First-principles data

crystal & space group & functional & result \\
\hline
K2TiS3 & C2/c & r2SCAN+rVV10 & magnitude of e²qQ/h at the Ti site 7.24 MHz; maximum titanium nuclear quadrupole resonance (NQR) frequency 1.55 MHz \\
Mo$_2$NbTe$_6$ & C2/m & r2SCAN+rVV10 & magnitude of e²qQ/h at the Mo site 3.81 MHz; maximum molybdenum nuclear quadrupole resonance (NQR) frequency 1.14 MHz \\
InSr$_4$N & Cmcm & r2SCAN+rVV10 & magnitude of e²qQ/h at the N site 0.473 MHz; maximum nitrogen nuclear quadrupole resonance (NQR) frequency 0.458 MHz \\
NiVB$_3$ & Cmcm & r2SCAN meta-GGA & magnitude of e²qQ/h at the Ni site 14.6 MHz; maximum nickel nuclear quadrupole resonance (NQR) frequency 7.88 MHz \\
AlNi$_2$Mg$_3$ & Fd-3m & r2SCAN meta-GGA & magnitude of e²qQ/h at the Ni site 9.90 MHz; maximum nickel nuclear quadrupole resonance (NQR) frequency 4.95 MHz; zz component of the Al electric-field-gradient tensor in its principal axis system -2.37 ×10²¹ V/m²; Al-site field-gradient asymmetry parameter 0.00; magnitude of e²qQ/h at the Al site 8.41 MHz; maximum aluminum nuclear quadrupole resonance (NQR) frequency 2.52 MHz \\
CuBiOS & C222$_1$ & r2SCAN meta-GGA & magnitude of e²qQ/h at the S site 8.74 MHz; maximum sulfur nuclear quadrupole resonance (NQR) frequency 4.69 MHz \\
PaK$_6$O$_6$ & R-3 & r2SCAN meta-GGA & magnitude of e²qQ/h at the O site 2.91 MHz; maximum oxygen nuclear quadrupole resonance (NQR) frequency 0.868 MHz \\
CuInAl4S8 & R3m & r2SCAN meta-GGA & magnitude of e²qQ/h at the In site 0.797 MHz; maximum indium nuclear quadrupole resonance (NQR) frequency 0.133 MHz \\
Rb$_3$SbO$_3$Se & R3c & r2SCAN+rVV10 & magnitude of e²qQ/h at the Sb site 90.5 MHz; maximum antimony nuclear quadrupole resonance (NQR) frequency 27.2 MHz; zz component of the O electric-field-gradient tensor in its principal axis system 11.4 ×10²¹ V/m²; O-site field-gradient asymmetry parameter 0.11; magnitude of e²qQ/h at the O site 7.04 MHz; maximum oxygen nuclear quadrupole resonance (NQR) frequency 2.11 MHz \\
FeEuKH$_6$ & F-43m & r2SCAN meta-GGA & magnitude of e²qQ/h at the Eu site 119 MHz; maximum europium nuclear quadrupole resonance (NQR) frequency 35.7 MHz; zz component of the Fe electric-field-gradient tensor in its principal axis system 10.3 ×10²¹ V/m²; Fe-site field-gradient asymmetry parameter 0.00; zz component of the H electric-field-gradient tensor in its principal axis system 0.84 ×10²¹ V/m²; H-site field-gradient asymmetry parameter 0.19 \\
VInZn$_2$O$_6$ & C2/c & r2SCAN meta-GGA & magnitude of e²qQ/h at the In site 489 MHz; maximum indium nuclear quadrupole resonance (NQR) frequency 78.1 MHz; zz component of the V electric-field-gradient tensor in its principal axis system 3.80 ×10²¹ V/m²; V-site field-gradient asymmetry parameter 0.00; magnitude of e²qQ/h at the V site 4.78 MHz; maximum vanadium nuclear quadrupole resonance (NQR) frequency 1.02 MHz \\
InBaLiBr$_4$ & P2$_1$/m & r2SCAN+rVV10 & magnitude of e²qQ/h at the Ba site 43.4 MHz; maximum barium nuclear quadrupole resonance (NQR) frequency 22.2 MHz; zz component of the In electric-field-gradient tensor in its principal axis system 3.56 ×10²¹ V/m²; In-site field-gradient asymmetry parameter 0.41; magnitude of e²qQ/h at the In site 66.4 MHz; maximum indium nuclear quadrupole resonance (NQR) frequency 10.9 MHz \\
Ca2Au3ZnGa4 & P-4m2 & r2SCAN meta-GGA & magnitude of e²qQ/h at the Zn site 4.16 MHz; maximum zinc nuclear quadrupole resonance (NQR) frequency 1.25 MHz \\
BaPtNpO6 & P312 & r2SCAN meta-GGA & magnitude of e²qQ/h at the O site 6.66 MHz; maximum oxygen nuclear quadrupole resonance (NQR) frequency 1.94 MHz \\
EuCsS$_2$ & R-3m & r2SCAN+rVV10 & magnitude of e²qQ/h at the S site 2.59 MHz; maximum sulfur nuclear quadrupole resonance (NQR) frequency 1.30 MHz \\
LaCa$_2$Sr$_8$ & C2/m & r2SCAN meta-GGA & magnitude of e²qQ/h at the La site 8.69 MHz; maximum lanthanum nuclear quadrupole resonance (NQR) frequency 1.79 MHz \\
V$_2$NiBiO$_8$ & P-3m1 & r2SCAN+U & magnitude of e²qQ/h at the Ni site 5.62 MHz; maximum nickel nuclear quadrupole resonance (NQR) frequency 2.81 MHz; zz component of the V electric-field-gradient tensor in its principal axis system 2.48 ×10²¹ V/m²; V-site field-gradient asymmetry parameter 0.00; magnitude of e²qQ/h at the V site 3.12 MHz; maximum vanadium nuclear quadrupole resonance (NQR) frequency 0.669 MHz \\
AgKRb$_2$F$_6$ & I4/m & r2SCAN meta-GGA & magnitude of e²qQ/h at the K site 0.444 MHz; maximum potassium nuclear quadrupole resonance (NQR) frequency 0.222 MHz; zz component of the Ag electric-field-gradient tensor in its principal axis system 0.73 ×10²¹ V/m²; Ag-site field-gradient asymmetry parameter 0.00 \\
CrTiB$_2$ & Amm2 & r2SCAN meta-GGA & magnitude of e²qQ/h at the Cr site 8.88 MHz; maximum chromium nuclear quadrupole resonance (NQR) frequency 4.85 MHz \\
TcSrBaO$_4$ & I4mm & r2SCAN meta-GGA & magnitude of e²qQ/h at the Sr site 16.9 MHz; maximum strontium nuclear quadrupole resonance (NQR) frequency 2.82 MHz; zz component of the Tc electric-field-gradient tensor in its principal axis system -2.22 ×10²¹ V/m²; Tc-site field-gradient asymmetry parameter 0.01; magnitude of e²qQ/h at the Tc site 6.91 MHz; maximum technetium nuclear quadrupole resonance (NQR) frequency 1.15 MHz \\
Pd$_3$TiSr$_2$Sb$_4$ & P-4m2 & r2SCAN meta-GGA & magnitude of e²qQ/h at the Ti site 1.34 MHz; maximum titanium nuclear quadrupole resonance (NQR) frequency 0.286 MHz \\
RbUBr6 & R-3 & r2SCAN+rVV10 & magnitude of e²qQ/h at the Br site 83.3 MHz; maximum bromine nuclear quadrupole resonance (NQR) frequency 42.5 MHz \\
Pd$_3$MgLa$_2$Sb$_4$ & P-4m2 & r2SCAN meta-GGA & magnitude of e²qQ/h at the Mg site 2.14 MHz; maximum magnesium nuclear quadrupole resonance (NQR) frequency 0.643 MHz \\
InSrNaBr$_4$ & Imma & r2SCAN+rVV10 & magnitude of e²qQ/h at the Sr site 39.5 MHz; maximum strontium nuclear quadrupole resonance (NQR) frequency 6.08 MHz; zz component of the In electric-field-gradient tensor in its principal axis system -3.86 ×10²¹ V/m²; In-site field-gradient asymmetry parameter 0.04; magnitude of e²qQ/h at the In site 72.0 MHz; maximum indium nuclear quadrupole resonance (NQR) frequency 12.0 MHz \\
Ag$_3$AsF$_6$Cl$_2$ & C2/m & r2SCAN meta-GGA & magnitude of e²qQ/h at the Cl site 15.5 MHz; maximum chlorine nuclear quadrupole resonance (NQR) frequency 8.13 MHz \\
ZnSr$_2$Na$_2$ & I4/mmm & r2SCAN meta-GGA & magnitude of e²qQ/h at the Sr site 12.6 MHz; maximum strontium nuclear quadrupole resonance (NQR) frequency 2.11 MHz \\
C24H24Cl2CuN8O10 & P-1 & r2SCAN+rVV10 & magnitude of e²qQ/h at the Cl site 1.68 MHz; maximum chlorine nuclear quadrupole resonance (NQR) frequency 0.848 MHz \\
K$_2$BeC$_4$O$_8$ & Pnma & r2SCAN meta-GGA & magnitude of e²qQ/h at the Be site 0.321 MHz; maximum beryllium nuclear quadrupole resonance (NQR) frequency 0.161 MHz \\
Zn$_2$Ag$_6$La & P4/mmm & r2SCAN meta-GGA & magnitude of e²qQ/h at the Zn site 5.70 MHz; maximum zinc nuclear quadrupole resonance (NQR) frequency 1.71 MHz \\
MgSrSi$_2$P$_4$ & I-4 & r2SCAN meta-GGA & magnitude of e²qQ/h at the Mg site 11.8 MHz; maximum magnesium nuclear quadrupole resonance (NQR) frequency 3.54 MHz; zz component of the P electric-field-gradient tensor in its principal axis system -6.99 ×10²¹ V/m²; P-site field-gradient asymmetry parameter 0.66 \\
C$_{11}$H$_{13}$NO$_3$S & P-1 & r2SCAN+rVV10 & magnitude of e²qQ/h at the S site 9.75 MHz; maximum sulfur nuclear quadrupole resonance (NQR) frequency 4.89 MHz \\
YMnCoB2 & I-4m2 & r2SCAN meta-GGA & magnitude of e²qQ/h at the B site 1.06 MHz; maximum boron nuclear quadrupole resonance (NQR) frequency 0.545 MHz \\